* amorphous oxide with a metal composition of In:Ga:Zn = 1:1:2, Ga atom (neighbours O at 1.83, 1.85 and 1.88 Å; nearest metal Ga at 2.97 Å; 1.94 Å from the defect) with the most spin in its sphere at an O vacancy (charge +1; the missing O was bonded to 1 Ga and 2 Zn; nearest metals Ga at 1.9 Å, Zn at 2.1 Å, Zn at 2.5 Å, Zn at 3.2 Å and Ga at 3.3 Å): LAK on r2SCAN geometries (remark: a learned potential made the glass; this form is never the stable one in HSE06) s contribution to the local spin moment in the PAW sphere 0.099 electrons, p-orbital spin population in the atom's PAW sphere 0.101 electrons, nd↑ − nd↓ in the atom's PAW sphere 0.003 electrons
* amorphous oxide with a metal composition of In:Ga:Zn = 1:3:6, Zn atom (neighbours O at 1.97, 2.03, 2.07, 2.13 and 2.14 Å; nearest metal Ga at 2.79 Å; 3.32 Å from the defect) at interstitial H (charge 0; as H on metal; nearest metals Zn at 1.8 Å, Zn at 2.4 Å, Ga at 2.7 Å, Ga at 2.8 Å and In at 3.3 Å): r²SCAN (remark: a learned potential made the glass; the structure isn't a minimum in HSE06; this form is never the stable one in HSE06) s contribution to the local spin moment in the PAW sphere -0.001 electrons, p-orbital spin population in the atom's PAW sphere 0.000 electrons, nd↑ − nd↓ in the atom's PAW sphere 0.001 electrons
* amorphous In-Ga-O with In:Ga = 1:5, H atom (neighbours Ga at 1.58 Å (which has 3 O), In at 2.10 Å (5 O); nearest O at 2.61 and 2.84 Å) at an O vacancy holding one H (charge 0; as H on metal; the missing O was bonded to 1 In and 2 Ga; nearest metals Ga at 1.8 Å, Ga at 2.0 Å, In at 2.1 Å, Ga at 3.6 Å and Ga at 3.6 Å): r²SCAN (remark: a learned potential made the glass; it may ionize in a larger cell; this form is never the stable one in HSE06) s contribution to the local spin moment in the PAW sphere 0.018 electrons
* amorphous oxide with a metal composition of In:Ga:Zn = 4:2:3, O atom (neighbours Ga at 1.88 Å (which has 4 O), In at 2.19 Å (5 O), In at 2.33 Å (6 O), In at 2.41 Å (6 O); 2.99 Å from the defect) at an O vacancy (charge +1; the missing O was bonded to 1 In and 2 Ga; nearest metals Ga at 1.8 Å, In at 1.9 Å, Ga at 2.9 Å, In at 3.0 Å and Zn at 3.3 Å): LAK on r2SCAN geometries (remark: a learned potential made the glass; this form is never the stable one in HSE06) s contribution to the local spin moment in the PAW sphere 0.004 electrons, p-orbital spin population in the atom's PAW sphere 0.060 electrons
* amorphous oxide with a metal composition of In:Ga:Zn = 2:3:1, In atom (neighbours O at 2.02, 2.06, 2.07 and 2.09 Å; nearest metal In at 3.19 Å; 2.45 Å from the defect) at an O vacancy (charge +1; the missing O was bonded to 2 In and 2 Ga; nearest metals Ga at 1.8 Å, Ga at 2.1 Å, In at 2.2 Å, In at 2.5 Å and Zn at 3.3 Å): HSE06 on r2SCAN geometries (remark: a learned potential made the glass; this form is never the stable one in HSE06) s contribution to the local spin moment in the PAW sphere 0.007 electrons, p-orbital spin population in the atom's PAW sphere 0.008 electrons, nd↑ − nd↓ in the atom's PAW sphere 0.004 electrons
* low-density amorphous structure of InGaZnO4 at 5.53 grams per cubic centimetre, In atom (neighbours O at 2.00, 2.08, 2.14, 2.15 and 2.65 Å; nearest metal In at 3.11 Å; 4.82 Å from the defect) at an O vacancy (charge +1; the missing O was bonded to 2 Ga and 3 Zn; nearest metals Ga at 1.6 Å, Zn at 2.3 Å, Zn at 2.4 Å, Ga at 2.4 Å and Zn at 2.4 Å): HSE06 on r2SCAN geometries (remark: a learned potential made the glass; this form is never the stable one in HSE06) s contribution to the local spin moment in the PAW sphere 0.002 electrons, p-orbital spin population in the atom's PAW sphere 0.001 electrons, nd↑ − nd↓ in the atom's PAW sphere 0.000 electrons
* amorphous In-Ga-Zn oxide (In:Ga:Zn = 1:2:1), In atom (neighbours O at 2.07, 2.09, 2.11, 2.15 and 2.34 Å; nearest metal Ga at 3.10 Å; 6.45 Å from the defect) at an O vacancy holding one H (charge 0; as H on metal; the missing O was bonded to 1 In and 2 Ga; nearest metals Ga at 1.9 Å, Ga at 1.9 Å, Zn at 3.0 Å, Ga at 3.1 Å and Ga at 3.2 Å): HSE06 on r2SCAN geometries (remark: a learned potential made the glass; this form is never the stable one in HSE06) s contribution to the local spin moment in the PAW sphere 0.008 electrons, p-orbital spin population in the atom's PAW sphere 0.008 electrons, nd↑ − nd↓ in the atom's PAW sphere 0.007 electrons
* amorphous oxide with a metal composition of In:Ga:Zn = 1:3:2, O atom (neighbours Ga at 1.80 Å (which has 3 O), Zn at 1.92 Å (4 O), Ga at 1.95 Å (5 O); 2.48 Å from the defect) at an O vacancy (charge +1; the missing O was bonded to 2 In, 1 Ga and 1 Zn; nearest metals In at 1.7 Å, Ga at 1.8 Å, Zn at 2.6 Å, In at 2.6 Å and Ga at 3.7 Å): LAK on r2SCAN geometries (remark: a learned potential made the glass; this form is never the stable one in HSE06) s contribution to the local spin moment in the PAW sphere 0.003 electrons, p-orbital spin population in the atom's PAW sphere 0.067 electrons